Simulation summary

formula & system & functional & remark & mixing enthalpy ΔH$_{mix}$ with respect to TlF and TlH in the same 2D structure [meV/atom] \\
\hline
Tl$_4$H$_3$F & two-dimensional (2D) nanosheet & MS2 & doubtful: the cell and its end members may not have kept one structure & 3.888 \\